Calculated properties

defect complex of C_O and H near the interface of amorphous Al$_2$O$_3$ on amorphous InGaZn$_4$O$_7$, 0.3 Å into the amorphous Al2O3 from interface 1 / HSE06 hybrid DFT (remark: one site in one model; this method missed its lab check) / transition level above valence band of amorphous InGaZn4O7 (+1/-1): 2.37 eV